orthorhombic Au2RuO5 (Imma)
functional: r²SCAN
max. atomic moment: 0.57 μ_B
magnetization: 0.00 T
ferromagnetic stabilization energy relative to the lowest competing magnetic order: -59 meV per magnetic atom

Cr4Ti5Si3O20 (C2)
functional: r2SCAN+U
max. atomic moment: 2.41 μ_B
magnetization: 0.00 T
ferromagnetic stabilization energy relative to the lowest competing magnetic order: -79 meV per magnetic atom